At the HISS level, ordered Ta0.25Nb1.75N3 in Pm (remark: doubtful: it includes the strain energy of another functional's geometry) shows an energy of mixing from Ta2N3 and Nb2N3 in the Pnma structure of 1.673 meV/atom.